r2SCAN run on Rh4Pt2In2B (space group I4/mmm) finished: permittivity at 633 nm (ε1) = -5.3, permittivity at 633 nm (ε2) = 28